Computed values

the reaction Ir(C2H4)2(acac)(g) + 35/4 O2(g) → Ir(s) + 7 CO2(g) + 2 CO(g) + 4 H2(g) + 7/2 H2O(g), acac: acetylacetonate / r²SCAN+rVV10//rev-vdW-DF2 (remark: this method missed its lab check, putting depositions too far uphill) / reaction energy from total electronic energies: -32.68 eV / reaction free energy at 200 °C with each gas at 1 bar: -37.47 eV / reaction free energy at 300 °C with each gas at 1 bar: -38.33 eV / reaction free energy at 400 °C with each gas at 1 bar: -39.19 eV
reaction Rh(cod)Cp(g) + 69/2 H2O2(g) → Rh(s) + 13 CO2(g) + 43 H2O(g), cod: 1,5-cyclooctadiene / optB88-vdW//rev-vdW-DF2 (remark: this method missed its lab check, putting depositions too far uphill) / reaction energy from total electronic energies: -106.73 eV / reaction free energy at 200 °C with each gas at 1 bar: -120.90 eV / reaction free energy at 300 °C with each gas at 1 bar: -123.70 eV / reaction free energy at 400 °C with each gas at 1 bar: -126.42 eV
the reaction Mo(PF3)6(g) + 18 H2(g) → Mo(s) + 6 PH3(g) + 18 HF(g) / rev-vdW-DF2 (remark: this method missed its lab check, putting depositions too far uphill) / reaction energy from total electronic energies: 11.46 eV / reaction free energy at 200 °C with each gas at 1 bar: 7.08 eV / reaction free energy at 300 °C with each gas at 1 bar: 5.94 eV / reaction free energy at 400 °C with each gas at 1 bar: 4.83 eV
reaction Ru(C6H6)(chd)(g) + 1/2 O2(g) → Ru(s) + 2 C6H6(g) + H2O(g), chd: 1,3-cyclohexadiene / r²SCAN+rVV10//rev-vdW-DF2 (remark: this method missed its lab check, putting depositions too far uphill) / reaction energy from total electronic energies: -3.37 eV / reaction free energy at 200 °C with each gas at 1 bar: -4.46 eV / reaction free energy at 300 °C with each gas at 1 bar: -4.68 eV / reaction free energy at 400 °C with each gas at 1 bar: -4.90 eV
reaction 3 Rh(C2H4)2Cp(g) + 8 SiH2I2(g) → Rh3Si4(s) + 3 CpH(g) + 4 SiI4(g) + 6 C2H4(g) + 13/2 H2(g) / RPBE//rev-vdW-DF2 (remark: this method missed its lab check, putting depositions too far uphill) / reaction energy from total electronic energies: -4.32 eV / reaction free energy at 200 °C with each gas at 1 bar: -9.39 eV / reaction free energy at 300 °C with each gas at 1 bar: -10.37 eV / reaction free energy at 400 °C with each gas at 1 bar: -11.35 eV
deposition reaction CoH(PF3)4 + AlH(CH3)2 → CoAl + 4 PF3 + 2 CH4 (solid CoAl, all other species gaseous) / r²SCAN+rVV10//rev-vdW-DF2 (remark: this method missed its lab check, putting depositions too far uphill) / reaction energy from total electronic energies: -0.18 eV / reaction free energy at 200 °C with each gas at 1 bar: -2.86 eV / reaction free energy at 300 °C with each gas at 1 bar: -3.39 eV / reaction free energy at 400 °C with each gas at 1 bar: -3.91 eV
reaction 3 IrCl(CO)3(g) + 13/4 Si2H6(g) → Ir3Si5(s) + 3/2 SiCl2(g) + 9 CO(g) + 39/4 H2(g) / optB88-vdW//rev-vdW-DF2 (remark: this method missed its lab check, putting depositions too far uphill) / reaction energy from total electronic energies: -0.05 eV / reaction free energy at 200 °C with each gas at 1 bar: -8.76 eV / reaction free energy at 300 °C with each gas at 1 bar: -10.38 eV / reaction free energy at 400 °C with each gas at 1 bar: -12.01 eV
reaction Ru(EtCp)2(g) + 1/3 Si3H8(g) → RuSi(s) + 2 cyclo[C(CHCH3)CHCHCHCH](g) + 7/3 H2(g) / optB88-vdW//rev-vdW-DF2 (remark: this method missed its lab check, putting depositions too far uphill) / reaction energy from total electronic energies: 1.10 eV / reaction free energy at 200 °C with each gas at 1 bar: -1.32 eV / reaction free energy at 300 °C with each gas at 1 bar: -1.75 eV / reaction free energy at 400 °C with each gas at 1 bar: -2.18 eV
reaction NiCp(NO)(g) + 2 SiH3N(CH3)2(g) → NiSi2(s) + CpH(g) + 2 CH3NCH2(g) + H2(g) + NH3(g) + H2O(g) / r²SCAN+rVV10//rev-vdW-DF2 (remark: this method missed its lab check, putting depositions too far uphill) / reaction energy from total electronic energies: -1.79 eV / reaction free energy at 200 °C with each gas at 1 bar: -3.64 eV / reaction free energy at 300 °C with each gas at 1 bar: -4.04 eV / reaction free energy at 400 °C with each gas at 1 bar: -4.43 eV